compound & space group & method & calculated density [g/cm³] & E$_{compound}$ − E$_{competing}$ phases [meV/atom] & atomisation energy per atom [eV atom⁻¹] & electronic DOS g(E$_F$) [per eV per atom] \\
\hline
Hf2Mn4Al3C3 & Cmcm & DFT-r2SCAN & 7.69 & 103 & 5.37 & 0.36 \\